{"formula": "SiH3OC(CH3)(CHC(CH3)(O))* → SiH3* + acac* on Ir(100)", "case": "acac: acetylacetonate", "xc": "harmonic transition-state theory on optB88-vdW//rev-vdW-DF2", "remark": "the same calculation in rev-vdW-DF2 missed its lab check on barriers; a lower, chelated state may have been missed; the path may rise further; it probably has a faster way to split; only an estimate, as no saddle converged; a reactant or product has no intact minimum; further bonds break past the saddle", "decadic logarithm of the forward rate coefficient in s⁻¹ at 200 °C": 11.1, "decadic logarithm of the forward rate coefficient in s⁻¹ at 300 °C": 11.3, "decadic logarithm of the forward rate coefficient in s⁻¹ at 400 °C": 11.4}